formula; symmetry; case; method; remark; result; measured
trigonal Hf3V2Se10; P-3m1, No. 164; +1.5% biaxial strain in the (0001) plane; PBE+D3(BJ); -; "a-axis lattice constant 3.649 Å; unit-cell parameter c 29.36 Å; mass density 7.000 g/cm^3; mean distance to the closest neighbouring atom 2.610 Å; distance from vanadium to the closest atom in its first coordination shell 2.543 Å; first-shell V bond distance (max.) 2.545 Å"; -
hexagonal CaZn2; P6/mmm, No. 191; at 3 GPa; r²SCAN; -; "electronic density of states near the Fermi level (within about 0.2 eV) 0.609 states/eV per atom; average Fermi velocity 6.123 10⁵ m/s"; -
AsSbSTe2; -; 2D slab, +1% biaxial strain in its plane; GGA-PBE; -; calculated band gap 0.72 eV; -
monoclinic TaNbN; Cm, No. 8; +3% biaxial strain in the (001) plane; PET-OMAD-S (machine-learned potential); -; volume 13.6 Å^3/atom; -
monoclinic ordered W0.5Mo0.5O3; P2_1, No. 4; -; r²SCAN; doubtful: it includes the strain energy of another functional's geometry; ΔH_f -2.19 eV per atom; -
monoclinic ordered Sn0.25Ge0.75S0.25Se0.75; Pm, No. 6; +3% uniaxial strain along [001]; GLLB-SC; -; reciprocal of the direction-averaged inverse hole effective mass 0.315 m₀; -
orthorhombic InGaAlAs3; Pmm2, No. 25; on the lattice of InGaAlSb3; SCAN; -; calculated band gap 0.00 eV; -
tetragonal Ge2CO2; I-4m2, No. 119; +0.5% biaxial strain in the (001) plane; PBE+D3(BJ); without LO-TO splitting; top zone-centre optical mode 767 1/cm; -
ReTe2; -; 2D slab; GGA-PBEsol; -; "mean distance to the closest neighbouring atom 2.670 Å; thickness excluding van der Waals radii 3.290 Å; a-axis lattice constant 3.643 Å; mean distance between the rhenium site and the 6 closest atoms 2.670 Å"; -
rhombohedral Li4AgCl5; R-3m, No. 166; +2% uniaxial strain along [11-20]; LDA; -; "E(ε) − E(0) 0.996 meV atom⁻¹; stress along the uniaxial loading direction (positive for tension) 0.966 GPa"; -
Ga2NP; P3m1; -; PBE+SOC; -; volume 16.4 Å^3/atom; -
rutile NiF2; P42/mnm; -; HSE03; -; "calculated lowest direct bandgap 5.611 eV; largest single-site spin moment (m_max) 1.778 μB"; band gap 9.0 eV, ordered moment 2 μB (rutile, for Ni)
trigonal ordered MoS0.5Se1.5; P3m1, No. 156; +3% shear strain between [1-100] and [11-20]; PBE+D3(BJ); -; calculated lowest direct bandgap 1.200 eV; -
hexagonal Pd2CuPb; P-6m2, No. 187; at 4 GPa; GGA-PBEsol; -; electronic density of states near the Fermi level (within about 0.2 eV) 0.544 states/eV per atom; -
hexagonal ordered In0.5Ga0.5Se; P6_3mc, No. 186; -1.5% biaxial strain in the (0001) plane; PBE+D3(BJ); -; lattice strain Δd/d_0 of the (0001) planes 0.832 %; -
orthorhombic SrMnCO2; Pmmm, No. 47; -1% uniaxial strain along [100]; GGA-PBE; -; magnetic moment 0.00 μB per atom; -
monoclinic ordered LaCl1.5Br1.5; Pm, No. 6; -; WC; doubtful; reciprocal of the direction-averaged inverse hole effective mass 0.896 m₀; -
rhombohedral In2NAs; R3m, No. 160; +1.6% biaxial strain in the (0001) plane; GGA-PBE; -; lattice strain Δd/d_0 of the (0001) planes -0.982 %; -
Ge3Sn; P-4m2; -; GFN1-xTB (tight binding); -; "isotropic shear modulus μ (Hill approximation) 27.83 GPa; polycrystalline Young's modulus (Hill) 73.61 GPa; elastic stiffness c11 108.5 GPa; elastic stiffness c12 43.77 GPa; elastic stiffness c13 55.66 GPa; elastic stiffness c33 94.15 GPa"; -
monoclinic TaNbO5; P2/m, No. 10; -; LDA; doubtful; reciprocal of the direction-averaged inverse hole effective mass 5.254 m₀; -
La2MgSnO6; P4/mmm; -; GGA-PBEsol; -; ΔH_f -2.77 eV per atom; -
MgZnSe2; R3m; +1.5% uniaxial strain along [0001]; GGA-PBEsol; -; volume 24.4 Å^3/atom; -
rhombohedral CdSnSb2; R3m, No. 160; +1.5% uniaxial strain along [1-100]; MACE-MPA-0 (machine-learned potential); -; volume 36.1 Å^3/atom; -
cubic Co4Al3Fe; Im-3m, No. 229; -; PET-OMat-S (machine-learned potential); -; volume 11.5 Å^3/atom; -